First-principles data

r2SCAN+rVV10 gives the reaction Si-H* + Ge2H6 → Si-GeH3* + GeH4 on H-passivated Si(100)-2×1 with each dimer atom bonded to one H (1.18 nm² cell) (remark: this method missed its lab check on barriers) a surface reaction barrier starting from the adsorbed state of 2.40 eV and an E$_{TS}$ relative to the separated reactants of 2.05 eV.

ωB97M-V//r2SCAN+rVV10 gives the ligand transfer O* + SF4 → O-SF3* + F*, which hands F to a top Si atom (originally bonded to 4 O) on a-SiO$_{2}$ with 1.4 free OH/nm² (1.45 nm² cell) (remark: not checked against measurements; one patch of a glass that a learned potential made; the site is in a strained three-membered ring; the surface is metastable, as it has a lower form) an E(TS) − E(adsorbed state) of 0.52 eV, a transition state energy with respect to the separated reactants of 0.04 eV and a largest cumulative energy rise between any state and a later one on the reaction pathway of 0.56 eV.

optB88-vdW//r2SCAN+rVV10 predicts that the reaction toluidine → C7H8N* + H* (by C-H scission; toluidine = p-toluidine) on bare Mo(110) slab (1.12 nm² cell) (remark: r2SCAN+rVV10 missed its lab check on barriers) has a surface reaction barrier starting from the adsorbed state of 0.59 eV and an E$_{TS}$ relative to the separated reactants of -2.43 eV.

rev-vdW-DF2//r2SCAN+rVV10 gives the ligand transfer F* + Sn(acac)2 → acac* + SnF(acac), which hands acac to a top Al atom (originally bonded to 5 F) on 5-coordinate surface site on α-AlF$_{3}$(01-12) (1.92 nm² cell) (remark: r2SCAN+rVV10 missed its lab check on barriers; a higher saddle may lie on the way; a lower path may exist; the saddle covers only a later part of the step; the saddle may be that of another motion) a forward activation energy, relative to the initial state (IS) of 0.31 eV, a transition state energy with respect to the separated reactants of -1.56 eV and an effective activation energy E$_{a}$,eff (largest uphill climb from any state to a later one, desorption included) of 0.90 eV.

r2SCAN+rVV10 predicts that the reaction [C4H8O]* + Mo(PhEt)2 → [C4H8O]Mo(PhEt)* + PhEt (Mo(PhEt)2 = bis(ethylbenzene)molybdenum) at a full inhibitor layer of butanal (bound by butanal → C4H8O*; 0.9 per nm²) on amorphous Si$_{3}$N$_{4}$ surface with 4.3 NH$_{2}$ nm⁻² and 4.3 NH nm⁻² (1.16 nm² cell) (remark: not checked against measurements; crowded by its periodic images; from a constrained structure, not a true saddle; its edge-sharing tetrahedra may be unusually reactive; one patch of a glass that a learned potential made; the slab has a lower form) has a surface reaction barrier starting from the adsorbed state of 2.17 eV.

RPBE//r2SCAN+rVV10 gives the reaction C2H5O* → C2H4O + H* at a full inhibitor layer of ethanol (bound by EtOH → C2H5O* + ½ H2; 6.7 per nm²) on bare W(110) (1.48 nm² cell) (remark: r2SCAN+rVV10 missed its lab check on layers' densities and losses) an activation energy barrier of 0.91 eV, a reaction energy ΔE, products in the adsorbed state of 0.41 eV, a reaction energy ΔE, products fully separated of 0.09 eV and an energy of desorption of the volatile product of -0.33 eV.

RPBE//r2SCAN+rVV10 predicts that the ligand transfer F* + BCl3 → Cl* + BFCl2, which hands Cl to a top Y atom (originally bonded to 8 F) on YF3(010) (1.66 nm² cell) (remark: r2SCAN+rVV10 missed its lab check on barriers; a lower path may exist; the saddle may be that of another motion) has an E(TS) − E(adsorbed state) of 0.20 eV, a transition state energy with respect to the separated reactants of 0.52 eV, an E$_{a}$,rev (from the adsorbed products) of 0.38 eV and an effective activation energy E$_{a}$,eff (largest uphill climb from any state to a later one, desorption included) of 0.52 eV.

r2SCAN+rVV10 predicts that the reaction SiHCl3(g) → SiHCl2* + Cl* (dissociative adsorption) at two neighbouring atoms of a step's edge (bare Si and bare Si) on otherwise H-covered 4H-SiC(000-1) with bilayer steps (2.62 nm² cell) (remark: this method missed its lab check on barriers; a lower path may exist; a spin crossing wasn't calculated; its electronic state is in doubt) has a barrier height referenced to the adsorbed state of 0.32 eV, an E$_{a}$,rev of 3.04 eV and a max(E$_{j}$ − E$_{i}$) over all states i and later states j of the reaction path of 0.32 eV.

r2SCAN+rVV10 gives the reaction aniline → NHPh* + H* (dissociative adsorption) on uncovered Ru(0001) surface (1.01 nm² cell) (remark: this method missed its lab check on barriers) a barrier height referenced to the adsorbed state of 0.95 eV, an E$_{TS}$ relative to separated reactants of -2.53 eV and an E$_{a}$,rev of 0.68 eV.

rev-vdW-DF2//r2SCAN+rVV10 gives the reaction Ru(dmbd)(CO)3 → Ru(dmbd)(CO)2* + CO* (Ru(dmbd)(CO)3 = tricarbonyl(2,3-dimethylbutadiene)ruthenium) at a full inhibitor layer of butanethiol (bound by BuSH → C4H9S* + ½ H2; 5.6 per nm²) on TiN(100) (clean surface) (1.78 nm² cell) (remark: not checked against measurements; from a constrained structure, not a true saddle; its electronic state is in doubt; the inhibitors move aside, over an unknown barrier; the reference layer relaxed to a lower form) a surface reaction barrier starting from the adsorbed state of 6.47 eV.

PBE0-D3(BJ) on r2SCAN+rVV10 geometries gives the reaction P-O + HF → P-F + H-O of one molecule with one P-O bond in P-doped silica glass (PSG, atomic P/Si = 1/8, Si$_{32}$P$_{4}$O$_{74}$ supercell) (at the bond with the lowest transition state found) (remark: barely checked against measurements; the glass is a bond-switching model; probably about 0.2 eV too low, to judge by coupled cluster on molecules; a higher saddle may lie on the way; the molecule is no longer intact at the start; the H passes by way of another atom) a ΔE‡ relative to the molecule's lowest minimum beside the bond of 0.77 eV.

HSE06-D3(BJ)//r2SCAN+rVV10 gives the reaction Ge-H* + SiH3(NiPr2) → Ge-SiH3* + HNiPr2 (ligand exchange on a hydrogen-ended surface) on H-passivated Ge(100)-(2×1), each dimer atom bonded to one H (1.28 nm² cell) (remark: not checked against measurements) a barrier height referenced to the adsorbed state of 0.50 eV, an E$_{TS}$ relative to separated reactants of -0.10 eV, an activation energy of the reverse reaction starting from the adsorbed products of 0.53 eV and a maximum uphill energy along the full pathway through desorption, from any state to any later one of 0.52 eV.